Calculated properties

Formula; Symmetry; Case; Functional; Remark; Result
Pt2CuZn; I4/mmm; -; DFT (LDA); doubtful: it includes the strain energy of another functional's geometry; heat of formation -0.40 eV atom⁻¹
Ca2SnGeSe4; #10; -1.5% biaxial strain in the (001) plane; DFT-PBEsol; without LO-TO splitting; maximum zone-center phonon frequency (no LO-TO splitting) 225 cm-1
CdGaAsSe; R3m; -; DFT-r2SCAN; doubtful; "relative permittivity εr (electronic contribution, averaged over directions) 9.695; long-wavelength refractive index n∞ averaged over polarisation directions 3.114"
LuGaTe3 (lutetium gallium telluride); #36; -; r2SCAN+D3(BJ); -; lowest optical phonon frequency at Γ (imaginary shown as negative) 26.78 cm-1
InGa5N5Sb; #156; -; DFT-HSE06; -; near-Fermi-level density of states (DOS, window half-width ≈ 0.4 eV) 0.083 states/eV per atom
Ga6AsP3Sb2; P1; -; DFT-r2SCAN; -; calculated lowest direct bandgap 0.941 eV
Al5As2Sb3; #166; -3% biaxial strain in the (11-20) plane, other dimensions held; DFT-HSE06; -; calculated band gap 0.00 eV
fluorite-type AuIn2; -; -; DFT (LDA); -; near-Fermi-level density of states (DOS, window half-width ≈ 0.4 eV) 0.321 states/eV per atom
TeS2; P-3m1; +3% biaxial strain in the (0001) plane, other dimensions held; r2SCAN+D3(BJ); -; "nearest-neighbor distance averaged over all atoms 2.707 Å; minimum distance from Te to its nearest neighbors 2.707 Å; longest Te bond length in the first coordination shell 2.707 Å"
FeSi-type ruthenium monosilicide; #198; -1% uniaxial strain along [110]; SOGGA11; -; average volume per atom 13.4 Å³/atom
intermetallic SrAl4; #139; -; DFT-PBEsol; -; heat of formation -0.22 eV atom⁻¹
Pb3CdTe4; P4/mmm; -; PET-MAD-S 1.6 (machine-learned potential); -; average volume per atom 33.5 Å³/atom